Simulation summary

When GdScS3 (space group Pnma) is calculated with Boltzmann equation in r²SCAN, the r2SCAN BTE coherent share of κ_lat at 300 K is 13.00 % and the mean fractional phonon linewidth ⟨Γ/ω⟩ at T = 300 K from r²SCAN is 2.3 %.